Calculated properties

PBEsol gives Ti₂TaO₆ in #149 an atomic volume of 10.7 Å3/atom.
EAM (force field) gives PtPd₃CoMo₅ in #25 an atomic volume of 15.8 Å3/atom.